First-principles data

Compound & Space group & System & Theory & Remark & Isotropic component of the ¹⁷⁷Hf hyperfine tensor [MHz] & ¹⁷⁷Hf dipolar HFC A$_{dip}$ (A∥ = A$_{iso}$ + 2A_dip) [MHz] \\
\hline
HfO$_{2}$ & Pca2$_{1}$ & point defect Ta$_{Hf}$, charge -1, spin 1, about C1 symmetry, nucleus: Hf with 7 O at 2.05 to 2.26 Å, 3.51 Å from the atom with the most spin & PBEsol on HSE06 geometries & hardly checked against measurements for such a metal; the electron may be partly the host's own; the isotropic part lacks core polarization & 5.51 & 0.22 \\
ordered Hf$_{0.5}$Zr$_{0.5}$O$_{2}$ & Pc & W$_{Hf}$–Al$_{Hf}$ complex, polar orthorhombic phase, Hf and Zr in alternate (001) planes, charge 0, spin 1/2, about C1 symmetry, nucleus: Hf with 7 O at 2.03 to 2.26 Å, 3.79 Å from the atom with the most spin & r2SCAN on HSE06 geometries & hardly checked against measurements for such a metal; the isotropic part lacks core polarization & 3.28 & 0.36 \\